Simulation summary

r2SCAN+rVV10 gives the reaction O-Sn(tBu)(NMe2)2* + NH3 → O-Sn(tBu)(NH2)(NMe2)* + HNMe2 (co-reactant's ligand exchange; following O-H* + Sn(tBu)(NMe2)3 → O-Sn(tBu)(NMe2)2* + HNMe2; the grafted Sn is bonded to one O of the surface) on α-cristobalite SiO2(101) with a single-silanol surface concentration of 4.9 × 10¹⁴ cm⁻² (1.63 nm² supercell) a post-reaction bond distance R(Sn-N) of the newly formed bond of 2.05 Å and a post-reaction bond distance R(H-O) of the newly formed bond of 0.99 Å.